Simulation summary

r2SCAN with independent particles and HSE06's gap, where absorption reaches 1 per μm run on CsF3 (Pa-3) finished: photon energy at which the absorption coefficient reaches 1 μm⁻¹ = 4.58 eV
r2SCAN with independent particles and r2SCAN's gap, where absorption reaches 1 per μm run on KZnSiP2 (C2/m), gap: own, wavelength: 589, thickness: 500 finished: photon energy at which the absorption coefficient reaches 1 μm⁻¹ = 1.78 eV